Computed values

crystal & symmetry & method & result \\
\hline
monoclinic C$_{14}$H$_{11}$CsO$_{4}$ & #15 & r2SCAN+rVV10 & cesium 5p occupation number per atom 6.0; VBM-referenced center of mass of the occupied Cs 5p partial DOS -5.73 eV; hydrogen 1s occupation number per atom 0.7; VBM-referenced center of mass of the occupied H 1s partial DOS -5.22 eV; carbon 2p occupation number per atom 2.7; VBM-referenced center of mass of the occupied C 2p partial DOS -4.08 eV \\
orthorhombic Mn$_{2}$CoGa & #44 & DFT-r2SCAN & manganese 3d occupation number per atom 5.7; centroid of the occupied Mn 3d PDOS (E$_{F}$ = 0) -3.02 eV; cobalt 3d occupation number per atom 7.8; centroid of the occupied Co 3d PDOS (E$_{F}$ = 0) -2.43 eV; gallium 4s occupation number per atom 1.3; centroid of the occupied Ga 4s PDOS (E$_{F}$ = 0) -7.53 eV \\
monoclinic FrRbVS$_{3}$ & #12 & r2SCAN+rVV10 & rubidium 4p occupation number per atom 6.0; VBM-referenced center of mass of the occupied Rb 4p partial DOS -11.17 eV; vanadium 3d occupation number per atom 3.8; VBM-referenced center of mass of the occupied V 3d partial DOS -2.67 eV; sulfur 3p occupation number per atom 4.8; VBM-referenced center of mass of the occupied S 3p partial DOS -2.79 eV \\
Ba3Ag2Ge3 & Cmcm & DFT-r2SCAN & germanium 4p occupation number per atom 3.6; centroid of the occupied Ge 4p PDOS (E$_{F}$ = 0) -1.64 eV \\
ScMg4Zn5 & P4/mmm & DFT-r2SCAN & scandium 3d occupation number per atom 2.3; centroid of the occupied Sc 3d PDOS (E$_{F}$ = 0) -1.54 eV; zinc 3d occupation number per atom 10; centroid of the occupied Zn 3d PDOS (E$_{F}$ = 0) -7.61 eV \\
orthoferrite YbFeO$_{3}$ & #62 & r2SCAN+U & oxygen 2p occupation number per atom 5.0; VBM-referenced center of mass of the occupied O 2p partial DOS -2.57 eV \\
cubic Mn$_{3}$GaC & #221 & DFT-r2SCAN & carbon 2p occupation number per atom 3.6; centroid of the occupied C 2p PDOS (E$_{F}$ = 0) -4.86 eV \\
trigonal SrFeTeO$_{6}$ & #163 & r2SCAN+U & oxygen 2p occupation number per atom 5.0; VBM-referenced center of mass of the occupied O 2p partial DOS -2.87 eV \\
rhombohedral Tl$_{2}$HgHfCl$_{6}$ & #146 & r2SCAN+rVV10 & chlorine 3p occupation number per atom 5.4; VBM-referenced center of mass of the occupied Cl 3p partial DOS -2.01 eV \\
tetragonal Cs$_{2}$PbZnO$_{4}$ & #82 & DFT-r2SCAN & cesium 5p occupation number per atom 5.9; VBM-referenced center of mass of the occupied Cs 5p partial DOS -7.31 eV; lead 6s occupation number per atom 1.0; VBM-referenced center of mass of the occupied Pb 6s partial DOS -6.81 eV; lead 6p occupation number per atom 1.0; VBM-referenced center of mass of the occupied Pb 6p partial DOS -2.81 eV \\
ZrTiN2 & R-3m & DFT-r2SCAN & zirconium 4d occupation number per atom 2.4; centroid of the occupied Zr 4d PDOS (E$_{F}$ = 0) -4.49 eV; titanium 3d occupation number per atom 2.5; centroid of the occupied Ti 3d PDOS (E$_{F}$ = 0) -3.75 eV; nitrogen 2p occupation number per atom 4.2; centroid of the occupied N 2p PDOS (E$_{F}$ = 0) -5.35 eV \\
triclinic C$_{14}$H$_{12}$O$_{5}$ & #2 & r2SCAN+rVV10 & carbon 2p occupation number per atom 2.6; VBM-referenced center of mass of the occupied C 2p partial DOS -5.16 eV; hydrogen 1s occupation number per atom 0.7; VBM-referenced center of mass of the occupied H 1s partial DOS -5.17 eV; oxygen 2p occupation number per atom 4.5; VBM-referenced center of mass of the occupied O 2p partial DOS -4.04 eV \\
C7H7N3O6 & P-1 & r2SCAN+rVV10 & carbon 2p occupation number per atom 2.4; VBM-referenced center of mass of the occupied C 2p partial DOS -5.68 eV; hydrogen 1s occupation number per atom 0.6; VBM-referenced center of mass of the occupied H 1s partial DOS -7.13 eV; oxygen 2p occupation number per atom 4.6; VBM-referenced center of mass of the occupied O 2p partial DOS -3.38 eV \\
rhombohedral TlAg$_{2}$AlF$_{6}$ & #148 & DFT-r2SCAN & aluminum 3p occupation number per atom 0.5; VBM-referenced center of mass of the occupied Al 3p partial DOS -4.57 eV; fluorine 2p occupation number per atom 5.7; VBM-referenced center of mass of the occupied F 2p partial DOS -3.49 eV \\
monoclinic Zn$_{3}$AsP & #11 & DFT-r2SCAN & zinc 3d occupation number per atom 10; VBM-referenced center of mass of the occupied Zn 3d partial DOS -7.66 eV; arsenic 4s occupation number per atom 1.8; VBM-referenced center of mass of the occupied As 4s partial DOS -11.11 eV; arsenic 4p occupation number per atom 4.7; VBM-referenced center of mass of the occupied As 4p partial DOS -3.00 eV \\
triclinic CsNaBi & #2 & r2SCAN+rVV10 & cesium 5p occupation number per atom 6.0; VBM-referenced center of mass of the occupied Cs 5p partial DOS -10.04 eV; bismuth 6s occupation number per atom 1.8; VBM-referenced center of mass of the occupied Bi 6s partial DOS -9.89 eV; bismuth 6p occupation number per atom 4.3; VBM-referenced center of mass of the occupied Bi 6p partial DOS -1.20 eV \\
tetragonal Co$_{5}$B$_{2}$P & #140 & DFT-r2SCAN & cobalt 3d occupation number per atom 7.8; centroid of the occupied Co 3d PDOS (E$_{F}$ = 0) -2.82 eV; boron 2p occupation number per atom 2.8; centroid of the occupied B 2p PDOS (E$_{F}$ = 0) -5.46 eV; phosphorus 3p occupation number per atom 3.7; centroid of the occupied P 3p PDOS (E$_{F}$ = 0) -6.25 eV \\
Pt2In2O7 & Fd-3m & DFT-r2SCAN & oxygen 2p occupation number per atom 4.9; VBM-referenced center of mass of the occupied O 2p partial DOS -3.48 eV \\
trigonal Ca$_{2}$PdGa$_{6}$ & #164 & DFT-r2SCAN & palladium 4d occupation number per atom 9.3; centroid of the occupied Pd 4d PDOS (E$_{F}$ = 0) -3.52 eV; gallium 4s occupation number per atom 1.2; centroid of the occupied Ga 4s PDOS (E$_{F}$ = 0) -6.18 eV; gallium 4p occupation number per atom 2.3; centroid of the occupied Ga 4p PDOS (E$_{F}$ = 0) -3.27 eV \\
tetragonal Fe$_{3}$Pt$_{12}$Ga & #123 & DFT-r2SCAN & iron 3d occupation number per atom 6.3; centroid of the occupied Fe 3d PDOS (E$_{F}$ = 0) -4.24 eV; platinum 5d occupation number per atom 9.0; centroid of the occupied Pt 5d PDOS (E$_{F}$ = 0) -3.63 eV; gallium 4s occupation number per atom 1.3; centroid of the occupied Ga 4s PDOS (E$_{F}$ = 0) -6.98 eV \\
Ni2RhSb & I-4m2 & DFT-r2SCAN & nickel 3d occupation number per atom 8.9; centroid of the occupied Ni 3d PDOS (E$_{F}$ = 0) -1.68 eV; rhodium 4d occupation number per atom 8.5; centroid of the occupied Rh 4d PDOS (E$_{F}$ = 0) -2.94 eV; antimony 5s occupation number per atom 1.5; centroid of the occupied Sb 5s PDOS (E$_{F}$ = 0) -11.12 eV \\
Cs(NH3)2Te & C2/c & r2SCAN+rVV10 & cesium 5p occupation number per atom 6.0; centroid of the occupied Cs 5p PDOS (E$_{F}$ = 0) -9.98 eV; nitrogen 2p occupation number per atom 4.4; centroid of the occupied N 2p PDOS (E$_{F}$ = 0) -7.12 eV; hydrogen 1s occupation number per atom 0.5; centroid of the occupied H 1s PDOS (E$_{F}$ = 0) -8.91 eV \\
tetragonal Y$_{2}$Ni$_{3}$CuSn$_{4}$ & #115 & DFT-r2SCAN & yttrium 4d occupation number per atom 2.1; centroid of the occupied Y 4d PDOS (E$_{F}$ = 0) -2.35 eV; nickel 3d occupation number per atom 9.0; centroid of the occupied Ni 3d PDOS (E$_{F}$ = 0) -1.89 eV; copper 3d occupation number per atom 9.7; centroid of the occupied Cu 3d PDOS (E$_{F}$ = 0) -3.43 eV \\
monoclinic SrRhGa$_{11}$ & #12 & DFT-r2SCAN & rhodium 4d occupation number per atom 8.4; centroid of the occupied Rh 4d PDOS (E$_{F}$ = 0) -2.90 eV; gallium 4s occupation number per atom 1.1; centroid of the occupied Ga 4s PDOS (E$_{F}$ = 0) -5.83 eV; gallium 4p occupation number per atom 2.0; centroid of the occupied Ga 4p PDOS (E$_{F}$ = 0) -4.05 eV \\